fcc nickel, vacancy, in the lowest form on its migration path / PBEsol (remark: the same calculation in RPBE missed its lab check) / isotropic principal value of the elastic dipole (positive if it expands the crystal) -5.4 eV
TaC (tantalum carbide) [Fm-3m], interstitial Ag (Agᵢ) diffusion / optB86b-vdW on r2SCAN geometries (remark: not checked against measurements) / migration barrier (in all three dimensions) 2.83 eV / solution energy at the highest saddle (against bulk Ag) 13.24 eV / energy of the true interstitial above the lowest form, where it takes a host atom's site 0.99 eV / migration barrier as a true interstitial, never resting on a host atom's site 1.84 eV
pristine W(110), surface W atom (bonded to 10 W, and to F and W of the adsorbate; level with the adsorbate-free surface's top heavy atom; one of 2 alike) beside the adsorbed product of the step WF6 → WF5* + F*, coverage 0.88 per nm² / PBEsol ΔSCF on r2SCAN+rVV10 geometries (remark: its lab check passed, but had no case like this; the product may have lower forms) / core-level W 4f7/2 binding energy (from the Fermi level, calibrated to one measured line) 31.30 eV / core-level W 4f7/2 binding-energy shift (relative to the substrate's own line) -0.09 eV
free-standing TiO₂(101) thin film (rutile, P42/mnm, 6 cation layers), in-plane lattice relaxed, with areas as cut, bare / HSE06 on r2SCAN+rVV10 geometries (remark: not checked against measurements) / surface energy (mean of both faces) 1.11 J/m2 / magnitude of the difference between its faces' vacuum levels 0.00 eV
low-density a-InGaZnO₄ model with ρ = 5.53 g·cm⁻³, O atom (neighbours Ga at 1.87 Å (which has 4 O), In at 2.15 Å (5 O), In at 2.19 Å (5 O); 2.86 Å from the defect) at an O vacancy (charge 0; the missing O was bonded to 3 In; nearest metals In at 1.8 Å, In at 2.3 Å, In at 2.3 Å, Ga at 3.6 Å and Zn at 3.6 Å), 1 eV broadening, energy scale calibrated to ZnO's measured peak / r2SCAN with a full core hole (remark: not checked against measurements; a learned potential made the glass) / peak cross-section of the O K-edge absorption (1st of 3 peaks) 0.90 Mb / peak cross-section of the O K-edge absorption (2nd of 3 peaks) 0.66 Mb / peak cross-section of the O K-edge absorption (3rd of 3 peaks) 0.68 Mb
isolated system of one neutral palladium atom and one neutral antimony atom, lowest electronic state found, the interaction energy over the bare nuclei's repulsion / scalar-relativistic r2SCAN (remark: not checked against measurements) / screening function (0.8 Å apart) 0.0154 / screening function (0.9 Å apart) 0.0109 / screening function (1 Å apart) 0.00780 / screening function (1.1 Å apart) 0.00558 / screening function (1.2 Å apart) 0.00392 / screening function (1.3 Å apart) 0.00268
aqueous conversion of [Bi(C6H4O2)(H2O)3]⁺ (roughly square pyramidal, singlet, ligand bound by 2 phenolic O) to [Bi(C6H4O2)(H2O)5]⁺ (pentagonal bipyramidal, singlet, ligand bound by 2 phenolic O), balanced by liquid water; ligand, in any protonation state: catecholate / LC-ωPBE-D3(BJ)/SMD//B3LYP-D4 with no outer waters (remark: not checked against measurements) / standard Gibbs energy change at 25 °C 12.5 kJ/mol
isolated system of one neutral technetium atom and one neutral antimony atom, lowest electronic state found, the interaction energy over the bare nuclei's repulsion / scalar-relativistic r2SCAN (remark: not checked against measurements) / screening function (0.8 Å apart) 0.0155 / screening function (0.9 Å apart) 0.0110 / screening function (1 Å apart) 0.00791